{"formula": "SiO₂ (amorphous, OH coverage 4.1 nm⁻²)", "case": "reaction (O)2Si(SiCl3)Cl* + H2O → (O)2Si(SiCl3)(OH)* + HCl (co-reactant's ligand exchange; following O-H* + Si2Cl6 → O-Si(SiCl3)Cl2* + HCl and then O-H* + O-Si(SiCl3)Cl2* → (O)2Si(SiCl3)Cl* + HCl; the grafted Si is bonded to two O of the surface; SiCl3 = trichlorosilyl), 1.45 nm² surface cell", "xc": "HSE06-D3(BJ)//r²SCAN+rVV10 with a CCSD(T) cluster correction", "remark": "r2SCAN+rVV10 missed its lab check on barriers; a higher saddle may lie on the way; one patch of a glass that a learned potential made", "activation energy E_a measured from the adsorbed state [eV]": 0.91, "ΔE‡ relative to separated reactants [eV]": 0.42, "activation barrier for the reverse reaction, starting from the adsorbed products [eV]": 0.89}
{"formula": "vitreous SrTiO₃", "case": "reaction Sr-O + H2 → Sr-H + H-O of one molecule with one Sr-O bond, a single bond of length 2.54 Å selected for low TS energy, target Sr bound to 7 O, departing O bound to 1 Ti plus 3 Sr at 100°, 104° and 146° from the bond", "xc": "r²SCAN on r²SCAN+rVV10 geometries", "remark": "barely checked against measurements; a learned potential made the glass; other bonds change too; probably about 0.2 eV too low, to judge by coupled cluster on molecules; the search is unsure in glasses with a metal; reducing the cations instead may be far more favourable; includes the molecule's move from another atom, where it may react more easily; the attacked bond doesn't fully break", "activation energy E_a from the lowest-energy pre-reaction state at the bond [eV]": 0.25}
{"formula": "H-covered AlN(0001)", "case": "reaction GaCl(g) + H* → GaHCl* (insertion in a surface bond) at a surface Al atom, H on three top atoms in four, 1.00 nm² cell", "xc": "rev-vdW-DF2//r²SCAN+rVV10", "remark": "not checked against measurements; a lower path may exist; other bonds change too", "energy barrier measured from the start of the path [eV]": 2.61, "apparent activation energy (TS relative to the separated reactants) [eV]": 0.23, "reverse reaction barrier [eV]": 2.23}
{"formula": "hydroxylated wz-ZnO(101̄0) surface bearing 3.0 terminal and 3.0 bridging OH plus 3.0 H₂O per nm²", "case": "reaction O-H* + Ta(NMe2)5 → O-Ta(NMe2)4* + HNMe2 (first ligand exchange), surface cell area 1.34 nm²", "xc": "RPBE//r²SCAN+rVV10", "remark": "r2SCAN+rVV10 missed its lab check on barriers; a barrierless path may exist; crowded by its periodic images", "E_a from the adsorbed state [eV]": 0.04, "apparent activation energy (TS relative to the separated reactants) [eV]": 1.61, "E_a,rev (from adsorbed products) [eV]": 0.34}
{"formula": "β-phase Si₃N₄ (0001) surface functionalized with NH₂ at 6.0 groups/nm² and NH at 6.0 groups/nm²", "case": "etch step (*N)2(*NH)ZrF + HF(g) + H2O(g) → (*N)2ZrF2···*NH2 + H2O(g) (HF adding across the Zr-N back bond (to *NH), with H2O as the proton's relay; Zr in place of the reacting Si atom; the site also has a dative bond to *NH), 1.50 nm² supercell", "xc": "HSE06-D3(BJ)//r²SCAN+rVV10", "remark": "r2SCAN+rVV10 missed its lab check on barriers; a proton is already shared or passed in the adsorbed state", "E_a (from the adsorbed state) [eV]": 0.57}
{"formula": "H-covered In₀.₅Ga₀.₅P(001)-2×2", "case": "reaction Ga(C2H5)3(g) + H* → Ga(C2H5)2* + C2H6(g) (exchange with a surface group; the molecule's C atom bonds to the surface group's H atom, and the rest of the molecule stays on the surface) at a surface P atom, 1 H/dimer, cell area 1.28 nm²", "xc": "rev-vdW-DF2//r²SCAN+rVV10", "remark": "not checked against measurements; one random arrangement of the alloy", "E_a from the adsorbed state [eV]": 0.90, "apparent activation energy (TS relative to the separated reactants) [eV]": -0.26, "E_a,rev (from adsorbed products) [eV]": 1.22, "overall energy barrier including desorption (largest rise from any state to a later one) [eV]": 0.90}
{"formula": "hydrogen-terminated (100) surface of Si₀.₅Ge₀.₅ (2×1 reconstruction, one H per dimer atom)", "case": "reaction Si-H* + MgCp2 → Si-Mg(C5H5)* + CpH (ligand exchange on a hydrogen-ended surface), surface cell area 1.22 nm²", "xc": "RPBE//r²SCAN+rVV10", "remark": "not checked against measurements; one random arrangement of the alloy", "E_a from the adsorbed state [eV]": 1.45, "apparent activation energy (TS relative to the separated reactants) [eV]": 1.81, "E_a,rev (from adsorbed products) [eV]": 0.71, "overall energy barrier including desorption (largest rise from any state to a later one) [eV]": 1.81}
{"formula": "clean (110) surface of Ta", "case": "reaction Ti(NMe2)3* → Ti(NMe2)2* + NMe2* (further dissociation; following Ti(NMe2)4 → Ti(NMe2)3* + NMe2*; the grafted Ti is bonded to three Ta of the surface), surface cell area 1.23 nm²", "xc": "r²SCAN+rVV10", "remark": "not checked against measurements; a structure isn't fully relaxed; the starting surface has a lower form", "reaction barrier [eV]": 0.67, "reverse reaction barrier [eV]": 0.06}
{"formula": "Ge(111) with a monolayer of H (one on each outermost Ge atom)", "case": "etch step (*Ge)SiH2Cl + HCl(g) → *GeH + SiH2Cl2(g) (HCl breaking the last Si-Ge back bond), 1.25 nm² supercell", "xc": "RPBE//r²SCAN+rVV10", "remark": "r2SCAN+rVV10 missed its lab check on barriers", "E_a (from the adsorbed state) [eV]": 1.60, "E(TS) − E(separated reactants) [eV]": 1.63, "E_a,rev (from adsorbed products) [eV]": 2.17}
{"formula": "otherwise clean Si(001)-2×1", "case": "reaction F* + H* → HF(g) (recombinative desorption) at facing atoms of two dimer rows (Si-F and Si-H), 2.36 nm² cell", "xc": "rev-vdW-DF2//r²SCAN+rVV10", "remark": "r2SCAN+rVV10 missed its lab check on barriers; a state with two lone dangling bonds may have a lower, spin-polarized form", "reaction barrier [eV]": 2.52, "E_a,rev (from adsorbed products) [eV]": 0.43}
{"formula": "ScF₃(100) surface at a six-coordinate site", "case": "ligand transfer F* + SiCl4 → Cl* + SiFCl3, which hands Cl to a top Sc atom (originally bonded to 6 F), surface unit cell of 1.62 nm²", "xc": "HSE06-D3(BJ)//r²SCAN+rVV10", "remark": "r2SCAN+rVV10 missed its lab check on barriers", "E_a from the adsorbed state [eV]": 0.46, "energy of the transition state relative to the isolated reactants [eV]": -0.23, "reverse activation barrier relative to the adsorbed products [eV]": 0.83}
{"formula": "α-AlF3(01-12) at its sixfold site", "case": "ligand transfer F* + Al(C2H5)3 → C2H5* + AlF(C2H5)2, which hands C2H5 to a top Al atom (originally bonded to 6 F), 1.92 nm² cell", "xc": "HSE06-D3(BJ)//r²SCAN+rVV10", "remark": "r2SCAN+rVV10 missed its lab check on barriers; a higher saddle may lie on the way; a lower path may exist", "E_a from the adsorbed state [eV]": 1.31, "energy of the transition state relative to the isolated reactants [eV]": -0.54, "reverse activation barrier relative to the adsorbed products [eV]": 0.72}
{"formula": "clean InP(001)-2×4 mixed-dimer model", "case": "reaction As(CH3)3(g) → As(CH3)2* + CH3* (dissociative adsorption; As(CH3)2 goes to the P atom and CH3 to the In atom) at the two atoms of one dimer (bare In and bare P), 2.77 nm² surface cell", "xc": "HSE06-D3(BJ)//r²SCAN+rVV10", "remark": "r2SCAN+rVV10 missed its lab check on barriers", "activation energy E_a measured from the adsorbed state [eV]": 1.96, "ΔE‡ relative to separated reactants [eV]": 0.92, "reverse barrier height [eV]": 2.03}
{"formula": "LiF surface with (100) orientation", "case": "ligand transfer F* + SiHCl(CH3)2 → Cl* + SiHF(CH3)2, which hands Cl to a top Li atom (originally bonded to 5 F), surface unit cell of 1.18 nm²", "xc": "HSE06-D3(BJ)//r²SCAN+rVV10", "remark": "r2SCAN+rVV10 missed its lab check on barriers; the saddle covers only part of the step", "E_a from the adsorbed state [eV]": 0.94, "energy of the transition state relative to the isolated reactants [eV]": 0.36, "reverse activation barrier relative to the adsorbed products [eV]": 0.12}
{"formula": "otherwise clean GaN(10-10), strained by +1.5% in its plane", "case": "reaction CH3* + H* → CH4(g) (recombinative desorption) at two bonded surface atoms (Ga-CH3 and N-H), 1.35 nm² cell", "xc": "rev-vdW-DF2//r²SCAN+rVV10", "remark": "r2SCAN+rVV10 missed its lab check on barriers", "reaction barrier [eV]": 2.30, "E_a,rev (from adsorbed products) [eV]": 1.03}
{"formula": "diamond(001)-2×1, otherwise covered with H", "case": "reaction B(CH3)3(g) → B(CH3)2* + CH3* (dissociative adsorption) at the two atoms of one dimer (bare C and bare C), surface cell area 1.01 nm²", "xc": "rev-vdW-DF2//r²SCAN+rVV10", "remark": "r2SCAN+rVV10 missed its lab check on barriers", "E_a from the adsorbed state [eV]": 0.62, "apparent activation energy (TS relative to the separated reactants) [eV]": 0.28, "reverse reaction barrier [eV]": 2.40, "overall reaction barrier, maximum energy rise from any state to a subsequent state [eV]": 0.62}